According to HSE06, Sc replacing Hf in ordered Hf0.5Zr0.5O2 (Pc) (polar orthorhombic phase, Hf and Zr in alternate (001) planes, charge +1, spin 1, about C1 symmetry, nucleus: Hf with 7 O at 2.02 to 2.25 Å, 2.25 Å from the atom with the most spin) (remark: a lower, rearranged state exists; the isotropic part lacks core polarization) has an isotropic ¹⁷⁷Hf hyperfine coupling a of -7.66 MHz and an axial ¹⁷⁷Hf hyperfine coupling b (A∥ = a + 2b) of 0.36 MHz.

According to PBEsol on HSE06 geometries, Al replacing Hf adjacent to N replacing O in polar orthorhombic hafnium oxide (Pca21) (charge +3, spin 1/2, on the O site with 3 Hf at a mean 2.10 Å, about C1 symmetry, nucleus: Hf with 7 O at 2.06 to 2.29 Å, 3.08 Å from the atom with the most spin) (remark: the electron may be partly the host's own; the isotropic part lacks core polarization) has an isotropic ¹⁷⁷Hf hyperfine coupling a of 22.9 MHz and an axial ¹⁷⁷Hf hyperfine coupling b (A∥ = a + 2b) of 3.31 MHz.